Compound & Space group & Method & Result & lab value \\
\hline
Ba8Rh2N & C2/m & r²SCAN+rVV10 & number of 5p electrons per barium atom in filled states 6.0; band center ε_5p − E$_{F}$ of occupied Ba states -14.10 eV; number of 4d electrons per rhodium atom in filled states 9.1; band center ε_4d − E$_{F}$ of occupied Rh states -1.81 eV; number of 2p electrons per nitrogen atom in filled states 4.7; band center ε_2p − E$_{F}$ of occupied N states -2.02 eV & - \\
beta-lithium nitride & - & r²SCAN shifted to the HSE06 gap & long-wavelength limit of the optical refractive index n$_{∞}$ 2.13; electronic contribution to the dielectric constant 4.53; index of refraction at 589 nm 2.24; optical birefringence (λ → ∞) 0.132; optical birefringence at 589 nm 0.175; direct-transition absorption onset at α = 1 × 10⁴ cm⁻¹ 3.34 eV & Li3N (P6/mmm): refractive index 2.12 (at 589 nm, only one index listed) \\
Y3MgNi8 & R3m & DFT (r2SCAN) & nearest-neighbour spacing d(Ni–Ni) 2.45 Å; shortest Y–Ni bond length 2.82 Å; shortest Mg–Ni bond length 2.85 Å & - \\
Ti$_{2}$MoCo & No. 123 & DFT (r2SCAN) & average net Bader charge per Ti atom 1.19 e; average net Bader charge per Mo atom -1.11 e; average net Bader charge per Co atom -1.27 e & - \\
CsTlBr$_{2}$ & No. 166 & r²SCAN+rVV10 & Bader volume averaged over Cs sites 40.0 Å^3; Bader volume averaged over Tl sites 34.3 Å^3; Bader volume averaged over Br sites 43.7 Å^3 & - \\
η-carbide W$_{3}$Co$_{3}$C & - & DFT (r2SCAN) & Bader volume averaged over W sites 14.0 Å^3; Bader volume averaged over Co sites 10.9 Å^3; Bader volume averaged over C sites 9.4 Å^3 & - \\
LaRhIn & No. 11 & DFT (r2SCAN) & ρ × λ (worst axis) 50.0 ×10⁻¹⁶ Ω m² & - \\
Ag$_{2}$PbMgF$_{6}$ & No. 14 & DFT (r2SCAN) & shortest Mg–F bond length 1.98 Å; shortest Ag–F bond length 2.39 Å; shortest Pb–F bond length 2.42 Å & - \\
Ni$_{12}$ZnSn$_{3}$ & No. 123 & DFT (r2SCAN) & nearest-neighbour spacing d(Ni–Ni) 2.48 Å; shortest Ni–Zn bond length 2.48 Å; shortest Ni–Sn bond length 2.59 Å & - \\
monoclinic K₄NaPu₃O₁₂ & C2/m & r²SCAN+U & cell volume per atom 15.5 Å³/atom & - \\
Ti$_{3}$Ni$_{5}$P$_{4}$ & No. 6 & DFT (r2SCAN) & ε″ (interband, 3 eV) 15; ε″ (interband, 5 eV) 8.9 & - \\
RbPbScF6 & Imma & DFT (r2SCAN) & ΔE(VB1–VB2) 0.52 eV & - \\
Mg$_{4}$Rh$_{2}$Bi$_{5}$ & No. 10 & DFT (r2SCAN) & elastic stiffness C44 9.3 GPa; elastic stiffness C55 20.6 GPa; elastic stiffness C66 3.4 GPa; elastic stiffness C15 6.4 GPa; elastic stiffness C25 4.9 GPa; elastic stiffness C35 6.2 GPa & - \\
LuB6O9(OH)3 & R3c & DFT (r2SCAN) & magnitude of the H quadrupole coupling constant 0.251 MHz; highest nuclear quadrupole resonance frequency of hydrogen 0.196 MHz & - \\
Ca$_{2}$PtAuAl$_{4}$ & No. 38 & DFT (r2SCAN) & R(450 nm) 49 %; R(550 nm) 48 %; R(633 nm) 47 %; R(650 nm) 49 % & - \\
Ca$_{2}$Pd$_{6}$SiP & No. 59 & DFT (r2SCAN) & ε″ (interband, 0.5 eV) 64; ε″ (interband, 0.75 eV) 28; ε″ (interband, 1 eV) 20; ε″ (interband, 1.25 eV) 19; ε″ (interband, 1.5 eV) 18; ε″ (interband, 2 eV) 13 & - \\